unpassivated Si(100) surface, p(2×2) reconstruction with buckled dimers, etch step (*Si)2(*SiBr)SiBr → (*Si)2SiBr2 + *Si (Br moving from its neighbour; once the site has reacted with 1 Br2), periodic surface cell, 1.18 nm² in area by r2SCAN+rVV10 (remark: other bonds change too; the product isn't quite the equation's) -> zero-point correction to the reaction energy -0.02 eV